formula, space group, functional, result
VTaC2, P4/mmm, DFT-PBEsol, formation energy -0.55 eV/atom
WMoN2, P-3m1, MACE-MPA-0 (machine-learned potential), bulk modulus 451 GPa